r²SCAN+rVV10 gives Bi(0001) on C-ended MoC(0001) (tungsten carbide structure) an interfacial work of separation of 1.56 J m⁻², a θc of 0 degrees and a separation between the metal and substrate slabs of 1.64 Å. r²SCAN+rVV10 with HSE06 band edges predicts that fluorite CaF2(111) with a trigonal HfSe2(0001) overlayer, fit 2 has a valence-band edge of HfSe2 above that of CaF2 of 3.75 eV and a conduction-band edge of HfSe2 above that of CaF2 of -4.74 eV. r²SCAN+rVV10 predicts that Fm-3m Pt(111) on C2/c Y2SiO5(11-1) (remark: this method failed a lab check: work of separation) has an interfacial work of separation of 1.24 J m⁻². r²SCAN+rVV10 gives cubic Ca(100) grown on chalcopyrite MgGeP2(110) (remark: this method failed a lab check: work of separation) an interfacial work of separation of 1.70 J m⁻².